{"formula": "M-phase (P21/c) HfO2 (111) film with 5 layers of metal ions and vacuum on both sides", "case": "biaxial strain ε = -1.5%, bare surfaces", "xc": "r2SCAN+rVV10", "remark": "not checked against measurements; the k-mesh can miss a band edge", "electron affinity measured from the bulk E_C to the mean of the two surface vacuum levels [eV]": 2.82}